HSE run on CsRbK2BeAs2 [R3m] finished: theoretical minimum direct band gap = 1.438 eV